DFT results

GGA-PBEsol gives Co2PtNi2 in I4/mmm a volume of 11 Å3/atom.
r2SCAN+D3(BJ) predicts that a neutral Ca vacancy in CaB2SnO6 in R-3 (40-atom cell) has a total spin magnetic moment of the cell of 2 μ_B and a largest atomic spin magnetic moment of 0.130 μ_B.
GGA-PBEsol gives a (110) film of NbVMn₂ (thickness of about 10 Å, with substitution of the outermost Mn by Co) a mean distance to the closest neighbouring atom of 2.459 Å, a height difference Δz between the highest and lowest atoms of 8.543 Å and a nearest-neighbor distance between a substituted site and the rest of the film of 2.385 Å.
GGA-PBEsol gives monoclinic CoPd₂ in C2/m a minimum distance between any two atoms of 2.452 Å.
PBEsol+DMFT predicts that a sheet of orthorhombic Pd₂Se₃ in Cmcm (1L nanosheet) has a largest lasting magnetic moment of any d shell in the paramagnetic regime of 0.000 μ_B and a largest equal-time local magnetic moment of any d shell of 0.809 μ_B.
r2SCAN+D3(BJ) gives a sheet of monoclinic Sn₃O₄ in P2₁/c (2-layer stack) an electron effective mass of 0.47 m_0.
r2SCAN+rVV10 gives NiCu5 in Amm2 a calculated band gap E_g of 0.0 eV.
BEEF-vdW gives a neutral nitrogen vacancy defect (Vac_N) (next to 2 Hf, 1 Ti and 3 Zr) in tetragonal HfZr₂TiN₄ in I4̄m2 (32-atom supercell, elemental reference states) an E_form of 3.1 eV.
HSE predicts that a (10-11) film of Cr₂Rh₂C (thickness t ≈ 9 Å (ordered-cell indices), Mo substitution at the outermost Cr sites) has a work function φ of 4.4 eV.
r2SCAN+SOC gives a neutral palladium vacancy defect (Vac_Pd) (6-fold site) in trigonal MgZrPd in P31m (27-atom supercell, elemental reference states) (remark: doubtful: it includes the strain energy of another functional's geometry) an E_form of 1.3 eV.
GGA-PBEsol predicts that triclinic CuAgAl₂S₃Te in P1 has a volume of 21 Å3/atom.
r²SCAN predicts that monoclinic CaBiS₂Br (0 1 0) in C2/m (6.0 Å thick film) has an ionization potential of 5.6 eV.
HISS predicts that hexagonal LiBeAs (112̄0) in P6₃mc (9.6 Å thick film) has a calculated band gap E_g of 1.5 eV.
rev-vdW-DF2 gives bromine at the tellurium position (Br_Te) (6-fold site) in triclinic As₂Te₃ in P1̄ (1/21 substitution) (remark: doubtful: it includes the strain energy of another functional's geometry) a substitution energy of -0.6 eV.
r²SCAN gives neutral scandium on the antimony site (Sc_Sb) in hexagonal Sc₁₀Ga₃Sb₃ in P6̄2m (32-atom supercell, elemental reference states) an E_form of 4.0 eV.
r²SCAN gives a neutral nitrogen vacancy defect (Vac_N) (next to 6 In) in cubic YIn₃N₄ in Pm3̄m (32-atom supercell) a DOS within ~0.4 eV of E_F of 0.161 states/eV per atom.